Simulation summary

optB88-vdW//rev-vdW-DF2 predicts that SiH₂Br₂* dissociation to SiH₂Br* + Br* at the (321) surface of molybdenum (remark: the same calculation in rev-vdW-DF2 missed its lab check; it probably has a faster way to split; the saddle is mainly another motion than the bond's breaking; further bonds break past the saddle) has an activation barrier from the adsorbed reactant of 0.01 eV and an energy of the transition state relative to the gas-phase reactant of -1.04 eV.
rev-vdW-DF2 predicts that the reaction Ir(C2H4)2(Cp)* → Ir(cyclo[CCHCHCHCH])(C2H4)2* + H* on Ir(211) (remark: this method missed its lab check; an adsorbate's ring lies on the surface, and has nearly left its metal; the barrier may be far too high, as the path may not begin at the reactant's lowest pose; it probably has a faster way to split) has an activation barrier from the adsorbed reactant of 1.10 eV.
rev-vdW-DF2 gives CH₃F* dissociation to CH₃* + F* at the (100) surface of rhodium (remark: this method missed its lab check; a lower path, on which other bonds change too, may exist) an activation barrier from the adsorbed reactant of 1.35 eV and an energy of the transition state relative to the gas-phase reactant of 1.11 eV.
RPBE//rev-vdW-DF2 gives Ru(CO)₅* → Ru(CO)₄* + CO* on Ru(0001) (remark: a ligand is bound by another atom than usual; it probably has a faster way to split; the top lies below the separated reactants or products) an activation barrier from the adsorbed reactant of -0.08 eV.
rev-vdW-DF2 predicts that the reaction SiHN(CH3)2* → SiN(CH3)2* + H* on Co/Si-terminated CoSi2(110) (remark: this method missed its lab check) has an activation barrier from the adsorbed reactant of 0.18 eV.